Calculated properties

Q: What does HSE06 hybrid DFT give for Ti_In near the a-HfO2/a-In3GaZn2O8 interface (0.9 Å into the amorphous In3GaZn2O8 from interface 2, at a site bonded to 6 O) (remark: one site in one model; this method missed its lab check)?
A: The isotropic hyperfine coupling constant A_iso of the 47Ti nucleus with the most spin density, charge state 0 is 20.6 MHz.